K2AgGeBr5 (Cmc21) was studied in r²SCAN+rVV10, where its Ge 4p orbital occupancy per atom equals 1.6, its Br 4p orbital occupancy per atom equals 5.5 and its occupied Br 4p band center relative to the valence band maximum equals -2.42 eV. Y₆Se₅ (C2/m, #12) was studied in r²SCAN+rVV10, where its ε1 at 633 nm equals -8.0 and its imaginary part of the dielectric function at 633 nm equals 7.7. ZnNiAlO₄ (C2/c, #15) was studied in hybrid DFT (HSE06), where its theoretical bandgap equals 1.91 eV. Within hybrid DFT (HSE06), BaCu₂Sb₂Se₆ (P1̄, #2) is found to have a theoretical bandgap of 0.90 eV. FeRuIr₆ (P4/mmm, #123) was studied in DFT (r2SCAN), where its C11 equals 552 GPa, its C12 equals 237 GPa, its C13 equals 225 GPa, its C33 equals 536 GPa, its C44 equals 246 GPa and its C66 equals 258 GPa. FeV₂O₆ (P1, #1) was studied in r²SCAN+U shifted to the HSE06 gap, where its RI (long-wavelength limit) equals 2.19, its optical permittivity ε_opt equals 4.79, its 589 nm refractive index equals 1.90, its static electronic birefringence equals 0.105, its optical birefringence at 589 nm equals 0.446 and its photon energy at which the direct absorption coefficient reaches 1 μm⁻¹ equals 1.46 eV. Sr₂Pd₄CuSb₃ (P4̄m2, #115) was studied in DFT (r2SCAN), where its Pd 4d orbital occupancy per atom equals 9.4, its normalized first moment of the occupied Pd 4d projected density of states about EF equals -3.23 eV, its Cu 3d orbital occupancy per atom equals 9.8, its normalized first moment of the occupied Cu 3d projected density of states about EF equals -2.20 eV, its Sb 5s orbital occupancy per atom equals 1.6 and its normalized first moment of the occupied Sb 5s projected density of states about EF equals -9.85 eV. Ba2YMoO6 (P21/c) was studied in r²SCAN+U, where its O 2p orbital occupancy per atom equals 5.0 and its occupied O 2p band center relative to the valence band maximum equals -3.43 eV. Fr₂AuBr (R3̄m, #166) was studied in r²SCAN+rVV10, where its main component Vzz of the EFG tensor at Fr equals -0.48 ×10²¹ V/m², its Fr quadrupolar asymmetry parameter ηQ equals 0.00, its main component Vzz of the EFG tensor at Br equals 0.105 ×10²¹ V/m², its Br quadrupolar asymmetry parameter ηQ equals 0.00, its magnitude of e²qQ/h at the Br site equals 0.784 MHz and its highest ν_NQR(Br) equals 0.392 MHz. K2LiAsO4 (C2/m) was studied in DFT (r2SCAN), where its energy above the ground-state hull equals 0.0 meV atom⁻¹, its cohesive energy of the solid equals 4.15 eV atom⁻¹ and its mass density equals 3.11 g/cm3. BaGdSi₄N₇ (P6₃mc, #186) was studied in DFT (r2SCAN), where its main component Vzz of the EFG tensor at Ba equals -0.07 ×10²¹ V/m², its Ba quadrupolar asymmetry parameter ηQ equals 0.00, its magnitude of e²qQ/h at the Ba site equals 0.401 MHz, its highest ν_NQR(Ba) equals 0.201 MHz, its main component Vzz of the EFG tensor at Gd equals -3.46 ×10²¹ V/m² and its Gd quadrupolar asymmetry parameter ηQ equals 0.00. The 121Sb Mössbauer spectrum of Sc3SbSe2 (C2/c) was studied in DFT (r2SCAN), where its δ(Sb) relative to InSb equals 1.61 mm/s, its Sb quadrupole interaction eQV_zz equals -0.57 mm/s, its main component Vzz of the EFG tensor at Sb equals 1.30 ×10²¹ V/m² and its Sb quadrupolar asymmetry parameter ηQ equals 0.04.